Experimentally, TiNi3 (hexagonal, P63/mmc) has a formation enthalpy of -0.3609 eV/atom (298 K). Within r2SCAN, intermetallic TiNi3 (P6_3/mmc) is found to have an E_form of -0.46 eV/atom.

Within r2SCAN, Ni7PdSi8 (nickel palladium silicide) (P-1) is found to have an E_form of -0.46 eV/atom.

Within r2SCAN, Ni3O4 (nickel oxide) (Cmmm) is found to have an atomic volume of 9.8 A^3/atom.

Within r2SCAN, the V_O[0] defect in AgIn5Hf2(BO3)8 (P-1) (O-rich growth conditions) is found to have a formation enthalpy of 4.62 eV.